{"formula": "InPS4", "sg": "I-4", "case": "uniaxially strained by +1% along [100]", "xc": "DFT (PBE)", "remark": "doubtful", "hole eff. mass (directional harmonic avg.) [mₑ]": 0.954}
{"formula": "Ge3Si3N8", "sg": "C2", "xc": "DFT (PBEsol)", "remark": "doubtful", "hole eff. mass (directional harmonic avg.) [mₑ]": 1.352}
{"formula": "Fe4Co3Ni", "sg": "P4/mmm", "xc": "revPBE", "net magnetic moment μ [μB per atom]": 2.14}
{"formula": "BaAl2SnO6", "sg": "I-42m", "xc": "rigid-ion Morse (force field)", "remark": "without LO-TO splitting", "highest-frequency Γ mode without LO–TO splitting [1/cm]": 816}
{"formula": "HfGe2SiO8", "sg": "C2/m", "xc": "DFT (PBEsol)", "hole eff. mass (directional harmonic avg.) [mₑ]": 1.544}
{"formula": "K3Na2Br5", "sg": "I4/mmm", "xc": "DFT (PBE)", "m_e* [mₑ]": 0.38}
{"formula": "TaPtSi2", "sg": "Pmn2_1", "xc": "WC", "computed band gap [eV]": 0.00}
{"formula": "Al4P3As", "sg": "I-42m", "case": "+1% equibiaxial strain in (001)", "xc": "HSE06@PBE", "computed smallest direct gap [eV]": 2.109}